DFT results

ZrV2TaN4 (zirconium vanadium tantalum nitride) in P2/m, No. 10
functional: DFT (PBEsol)
remark: doubtful: the run may have ended in a false, metastable or unconverged electronic or spin state
density of electronic states g(E) within roughly 0.2 eV on either side of the Fermi level: 0.551 states/eV per atom
spin polarisation near the Fermi level: 9.86 %
highest spin moment of any atom: 0.582 μ_B

VMo3 in P4/mmm
functional: HSE12
density of electronic states g(E) within roughly 0.2 eV on either side of the Fermi level: 0.359 states/eV per atom
mean carrier speed at the Fermi energy: 7.761 10⁵ m/s
G_VRH: 122.2 GPa
Hill Young's modulus EH: 319.9 GPa
C11: 428.9 GPa
C12: 249.8 GPa